* Ba5SrMg2Si4O16 (space group C2): r2SCAN meta-GGA formation energy -3.21 eV per atom
* TlBi$_{4}$In$_{6}$GaS$_{18}$ (space group Pm, #6): HSE06+D3 formation energy -0.58 eV per atom
* RbSr$_{3}$Cu$_{11}$AuO$_{16}$ (space group Cm, #8): HSE06 hybrid DFT formation energy -1.08 eV per atom
* CsPd2Sb2 (space group I4/mmm): r2SCAN+rVV10 formation energy -0.47 eV per atom
* Ni$_{6}$RuAl$_{5}$Si$_{3}$ (space group R3m, #160): r2SCAN meta-GGA formation energy -0.56 eV per atom
* Ni2FeTaO6 (space group R3): HSE06 hybrid DFT formation energy -2.06 eV per atom
* Pd$_{2}$Ta$_{5}$Mo$_{2}$N$_{6}$ (space group R3m, #160): r2SCAN+rVV10 formation energy -0.85 eV per atom
* defect chalcopyrite HgAl$_{2}$S$_{4}$: r2SCAN+rVV10 formation energy -0.99 eV per atom
* K$_{2}$NaIrH$_{6}$ (space group Fm$\bar{3}$m, #225): r2SCAN meta-GGA formation energy -0.46 eV per atom
* YAgTe$_{2}$ (space group P3m1, #156): r2SCAN+rVV10 formation energy -1.05 eV per atom
* Ca4IrO6 (space group R-3c): r2SCAN meta-GGA formation energy -2.61 eV per atom
* Nb$_{49}$Ge$_{23}$ (space group Pm, #6): r2SCAN meta-GGA formation energy -0.46 eV per atom
* ScPd$_{2}$ (space group P6$_{2}$22, #180): DFT (PBEsol) formation energy -0.86 eV per atom
* LiReN$_{2}$ (space group P6$_{3}$/mmc, #194): r2SCAN meta-GGA formation energy -0.67 eV per atom
* Zr$_{2}$Be$_{4}$H$_{3}$ (space group Pm, #6): r2SCAN meta-GGA formation energy -0.33 eV per atom
* CaZn$_{4}$Al$_{10}$Te$_{20}$ (space group I$\bar{4}$, #82): HSE06 hybrid DFT formation energy -0.65 eV per atom